Calculated properties

surface step SiH₃CH₃* → CH₃* + SiH₃* on Si-terminated tetragonal WSi₂(112) with a preadsorbed W coverage of 18.5 nm⁻², 1.24 nm² cell
functional: optB88-vdW//rev-vdW-DF2
remark: the same calculation in rev-vdW-DF2 missed its lab check on clean surfaces' barriers; the layer is metastable; only an estimate, as no saddle converged; further bonds break past the saddle
TS energy vs. gas-phase reactant: -2.67 eV

CH₃CH₂I* dissociation into C₂H₅* + I* on the Ru(0001) surface at an acac coverage of 2.5 nm⁻², 1.59 nm² cell, acac: acetylacetonate
functional: r2SCAN+rVV10//rev-vdW-DF2
remark: the same calculation in rev-vdW-DF2 missed its lab check on clean surfaces' barriers; any barrier to entering the layer is left out
TS energy vs. gas-phase reactant: -1.48 eV

the reaction Cu(P(CH3)3)(Cp)* → Cu(Cp)* + P(CH3)3* on Al-terminated θ-CuAl2(001) precovered with 15.9 Al per nm², 1.83 nm² cell
functional: RPBE//rev-vdW-DF2
TS energy vs. gas-phase reactant: -0.08 eV
ΔETS relative to the clean surface (gas-phase reference for both): -0.03 eV

elementary step Al(CH₃CH(CH₂)CH₃)3(ads) → Al(CH₃CH(CH₂)CH₃)2(ads) + CH₃CH(CH₂)CH₃(ads) on O-precovered RuAl(100) (Al termination, 13.6 O nm⁻²), 1.61 nm² cell
functional: rev-vdW-DF2
remark: this method missed its lab check on clean surfaces' barriers; the layer has a lower arrangement that the search missed; the saddle has no imaginary mode on a rigid slab; the surface itself rearranges; the layer rearranges into a lower form than its reference; the search may have missed a lower arrangement of the layer; may include a further rebuilding of the surface
TS energy vs. gas-phase reactant: -2.43 eV

MoO₂Br₂* → MoOBr₂* + O* over Si-terminated tetragonal MoSi₂(112) in the presence of 6.5 CH₃ per nm², 1.24 nm² cell
functional: rev-vdW-DF2
remark: this method missed its lab check on clean surfaces' barriers; the layer has a lower arrangement that the search missed; the saddle has no imaginary mode on a rigid slab; the surface itself rearranges; the layer rearranges into a higher form than its reference, and a lower one may exist; may include a further rebuilding of the surface
TS energy vs. gas-phase reactant: -1.15 eV
ΔETS relative to the clean surface (gas-phase reference for both): 1.62 eV

cleavage of SiHCl₃* into SiHCl₂* + Cl* on a NbSi₂(10-12) slab terminated by Si and pre-covered by 7.8 CH₃ per nm², 1.53 nm² cell
functional: optB88-vdW//rev-vdW-DF2
remark: the same calculation in rev-vdW-DF2 missed its lab check on clean surfaces' barriers; the barrier may be too high, as the path starts above the reactants' lowest state; the surface itself rearranges; the layer rearranges into a higher form than its reference, and a lower one may exist; may include a further rebuilding of the surface; the barrier may be too low, as DFT didn't follow the whole path
TS energy vs. gas-phase reactant: 2.09 eV

SiCl₄* dissociation into SiCl₃* and Cl* on Si-terminated Mo₃Si(110) with 16.3 preadsorbed O atoms per nm², 1.35 nm² cell
functional: rev-vdW-DF2
remark: this method missed its lab check on clean surfaces' barriers; the barrier may be too high, as the path starts above the reactants' lowest state; the surface itself rearranges; counts from the reactant's rearranged layer; the top may be too high, as its layer is in a higher form than the reactant's; the search may have missed a lower arrangement of the layer; may include a further rebuilding of the surface; the barrier may be too low, as DFT didn't follow the whole path; a lower path may have been missed
TS energy vs. gas-phase reactant: 1.13 eV

TaF₅* dissociation into TaF₄* and F* on Si-terminated TaSi₂(10-12) with 6.5 preadsorbed I atoms per nm², 1.53 nm² cell
functional: r2SCAN+rVV10//rev-vdW-DF2
remark: the same calculation in rev-vdW-DF2 missed its lab check on clean surfaces' barriers; the search may have missed a lower arrangement of the layer
TS energy vs. gas-phase reactant: 0.98 eV

the reaction Ti(CH3)2Cp2* → Ti(CH2)(CH3)Cp2* + H* on N/Ti-terminated TiN(100)
functional: RPBE//rev-vdW-DF2
TS energy vs. gas-phase reactant: 1.83 eV

cleavage of AlH(CH₃)₂* into Al(CH₃)₂* + H* on an Al₃Ta(110) slab terminated by Al and pre-covered by 3.6 N(CH₃)₂ per nm², 1.4 nm² cell
functional: RPBE//rev-vdW-DF2
TS energy vs. gas-phase reactant: 0.77 eV
ΔETS relative to the clean surface (gas-phase reference for both): 1.33 eV

reaction Al(CH3CH(CH2)CH3)3* → Al(CH3CH(CH2)CH3)2* + CH3CH(CH2)CH3* on Al/Ni-terminated NiAl(110) precovered with 1.2 iPr-amd per nm², 1.64 nm² cell, iPr-amd: N,N'-diisopropylacetamidinate
functional: RPBE//rev-vdW-DF2
remark: getting through the layer probably has a higher barrier
TS energy vs. gas-phase reactant: 2.93 eV

H₂O(ad) → OH(ad) + H(ad) on EtCp/Mo(110) (EtCp precoverage 2.3 × 10¹⁴ cm⁻²), 1.75 nm² cell
functional: optB88-vdW//rev-vdW-DF2
remark: the same calculation in rev-vdW-DF2 missed its lab check on clean surfaces' barriers; any barrier to entering the layer is left out
TS energy vs. gas-phase reactant: -0.06 eV

the reaction Ti(CH3)Cl3* → Ti(CH3)Cl2* + Cl* on Si-terminated C54-TiSi2(111) precovered with 5.9 I per nm², 1.36 nm² cell
functional: optB88-vdW//rev-vdW-DF2
remark: the same calculation in rev-vdW-DF2 missed its lab check on clean surfaces' barriers; the layer has a lower arrangement that the search missed; any barrier to entering the layer is left out
TS energy vs. gas-phase reactant: -0.24 eV

reaction Rh(EtCp)(chd)* → Rh(EtCp)* + chd* on Rh(211) precovered with 7.9 O per nm², 1.78 nm² cell, chd: 1,3-cyclohexadiene
functional: r2SCAN+rVV10//rev-vdW-DF2
remark: the same calculation in rev-vdW-DF2 missed its lab check on clean surfaces' barriers; the layer rearranges into a higher form than its reference, and a lower one may exist; the slab's lower magnetic state isn't used
TS energy vs. gas-phase reactant: -1.76 eV

reaction AlH2(hfac)* → AlH(hfac)* + H* on Cu(111), hfac: hexafluoroacetylacetonate
functional: rev-vdW-DF2
remark: this method missed its lab check; the saddle is mainly another motion than the bond's breaking
TS energy vs. gas-phase reactant: -1.38 eV

dissociation of adsorbed Ni(CH₂CHCH₂)₂ into adsorbed Ni(CH₂CHCH₂)(CH₂CHCH) and H on Ni/Si-terminated NiSi(111) with 5.2 preadsorbed Cl atoms per nm², 1.16 nm² cell
functional: RPBE//rev-vdW-DF2
remark: the barrier may be too high, as the path starts above the reactants' lowest state; the layer rearranges into a higher form than its reference, and a lower one may exist; the search may have missed a lower arrangement of the layer
TS energy vs. gas-phase reactant: 1.92 eV

transfer of one hydrogen atom from AlH(CH₃)₂* to the surface, leaving Al(CH₃)₂*, on Al₃Sc(111) (Al/Sc-terminated, 4.3 preadsorbed N(CH₃)₂/nm²), 1.16 nm² cell
functional: RPBE//rev-vdW-DF2
remark: any barrier to entering the layer is left out
TS energy vs. gas-phase reactant: 0.00 eV

the reaction SiH3I* → SiH2I* + H* on Sc/Si-terminated ScSi(010) (axes c < a < b)
functional: optB88-vdW//rev-vdW-DF2
remark: the same calculation in rev-vdW-DF2 missed its lab check; the path may rise further; the barrier may be far too high, as the path may not begin at the reactant's lowest pose; it probably has a faster way to split; only an estimate, as no saddle converged
TS energy vs. gas-phase reactant: -0.76 eV

reaction Ir(cod)(Cp)* → Ir(cod)* + (Cp)* on Ir(211) precovered with 7.7 NH per nm², 1.82 nm² cell, cod: 1,5-cyclooctadiene
functional: rev-vdW-DF2
remark: this method missed its lab check on clean surfaces' barriers; a lower path may have been missed; DFT didn't follow the whole path
TS energy vs. gas-phase reactant: 0.93 eV

decomposition of SiH₃CH₃* to SiH₂CH₃* + H* on Ru/Si-terminated RuSi(110) in the CsCl structure type, preloaded with 13.4 O/nm², 0.97 nm² cell
functional: rev-vdW-DF2
remark: this method missed its lab check on clean surfaces' barriers; the layer has a lower arrangement that the search missed; the surface itself rearranges; counts from the reactant's rearranged layer; the top may be too high, as its layer is in a higher form than the reactant's; may include a further rebuilding of the surface; the barrier may be too low, as DFT didn't follow the whole path
TS energy vs. gas-phase reactant: 1.11 eV

the reaction TiCpCl3* → TiCpCl2* + Cl* on Al-terminated γ-TiAl(110) precovered with 6.6 H per nm², 1.37 nm² cell
functional: rev-vdW-DF2
remark: this method missed its lab check on clean surfaces' barriers; counts from the reactant's rearranged layer; the top may be too high, as its layer is in a higher form than the reactant's
TS energy vs. gas-phase reactant: -1.65 eV

cleavage of Si₂H₆* into SiH₃SiH₂* + H* on a NiSi₂(111) slab terminated by Si and pre-covered by 5.2 CH₂CHCH₂ per nm², 1.15 nm² cell
functional: RPBE//rev-vdW-DF2
remark: the layer has a lower arrangement that the search missed; the surface itself rearranges; counts from the reactant's rearranged layer; the search may have missed a lower arrangement of the layer
TS energy vs. gas-phase reactant: 2.24 eV
ΔETS relative to the clean surface (gas-phase reference for both): 1.37 eV

Al(C₂H₅)₃* → Al(C₂H₅)₂* + C₂H₅* step on Al-terminated Al₃Ti(110) already holding 2.9 CH₃CH(CH₃)O* per nm², 1.4 nm² cell
functional: r2SCAN+rVV10//rev-vdW-DF2
remark: the same calculation in rev-vdW-DF2 missed its lab check on clean surfaces' barriers; the layer rearranges into a lower form than its reference; any barrier to entering the layer is left out
TS energy vs. gas-phase reactant: -0.92 eV

the reaction Al(CH3)F2* → AlF2* + CH3* on Pt(111)
functional: RPBE//rev-vdW-DF2
TS energy vs. gas-phase reactant: -0.81 eV